Simulation summary

Crystal & Symmetry & Method & Remark & Bulk modulus [GPa] & measured \\
\hline
NiCoYB2 & I-4m2, #119 & SevenNet-0 (machine-learned potential) & - & 143 & - \\
Zr3NbN4 & Pm-3m & PBEsol & - & 284 & - \\
PtRhMo2 & Pmmm, #47 & PBEsol & - & 301 & - \\
Zn4BeTe5 & R3m, #160 & PBEsol & - & 52 & - \\
V2CGe & C2/m, #12 & SevenNet-0 (machine-learned potential) & doubtful: the cell is unstable against strain in DFT & 176 & V2CGe (MAX phase, P63/mmc): bulk modulus 165 GPa \\
Ni4ReSc & F-43m, #216 & MACE-MPA-0 (machine-learned potential) & - & 191 & - \\
ZnAg2Cu2 & I4/mmm, #139 & PET-OMat-S (machine-learned potential) & - & 106 & - \\
Sc4La & I4/mmm, #139 & PET-OMat-S (machine-learned potential) & - & 42 & - \\
InSrNaF6 & P312, #149 & PBEsol & - & 50 & - \\
Ga2Fe4VTa & I4/mmm, #139 & MACE-MPA-0 (machine-learned potential) & - & 196 & - \\
BaBiAsO6 & P312 & MACE-MPA-0 (machine-learned potential) & - & 81 & - \\
InAlZnY3 & I4/mmm, #139 & PBEsol & - & 68 & - \\
Zn3RhCa2 & R-3m, #166 & PBEsol & - & 76 & - \\
AlCu2Ta & P4/mmm, #123 & LDA & - & 181 & - \\
Ta2Ag4AsPO12 & P1, #1 & SevenNet-l3i5 (machine-learned potential) & - & 55 & - \\
ScZrRuAu & P4mm & MACE-MPA-0 (machine-learned potential) & - & 120 & - \\
Zn5MgO6 & P-3m1, #164 & PBEsol & - & 182 & - \\
Cd3Hg2SSe4 & Imm2, #44 & PBEsol & - & 53 & - \\
Pb3ZnS3Te & R3m & PET-MAD-S 1.6 (machine-learned potential) & - & 29 & - \\
Cu3PSe4 & I-42m, #121 & optPBE-vdW & - & 60 & - \\
CuV5 & Cmmm, #65 & HSE06 & - & 193 & - \\
MgB2GeO6 & R-3, #148 & PET-OMAD-S (machine-learned potential) & - & 157 & - \\
Zr6Ga2Al & P-62m & PBEsol & - & 110 & - \\
Ba3Se2Te & P-3m1 & N12 & - & 34 & - \\
Ga2InY6P3 & C2/m, #12 & r²SCAN & - & 67 & - \\
Cd2Pb3S2Se3 & R3m, #160 & LDA & - & 69 & - \\
Li2KPS4 & I-42m, #121 & PBEsol & - & 31 & - \\
CSi4 & C2/m & r²SCAN & - & 122 & - \\
SnGa3AlAs2Se & Cm, #8 & PET-MAD-S 1.6 (machine-learned potential) & - & 52 & - \\
CoNbSi2 & P4/nmm, #129 & PBEsol & - & 190 & - \\
TaPt2Ni & I-4m2 & PET-OMat-S (machine-learned potential) & - & 245 & - \\
AlNiPdTi & F-43m, #216 & PBEsol & - & 176 & - \\